DFT results

According to r²SCAN, a neutral vacancy on the Cu sublattice (V(Cu)) in Cu2 Hg1 S3 Si1 Te1 (space group Cm, monoclinic) has a change of the net moment by a vacancy of 0.00 μB. According to r²SCAN, tetragonal spinel CuMn2O4 has a largest atomic moment of 2.98 μB, a magnetisation of 0.00 T, a size of the spin polarisation at Fermi level of 0.00 % and a lead of parallel spins over the best other order of -8 meV per magnetic atom.